MoIr₈ in I4/mmm, no. 139 was studied in DFT (r2SCAN), where its formation energy from the elements equals -0.2 eV atom⁻¹. Ti7NbMo2Ni2 in I4mm was studied in DFT (r2SCAN), where its formation energy from the elements equals -0.1 eV atom⁻¹.